Computed values

Q: What does LDA give for the (001) surface of monoclinic ZrO2 in P21/c (10.4 Å film)?
A: The IP is 7.43 eV.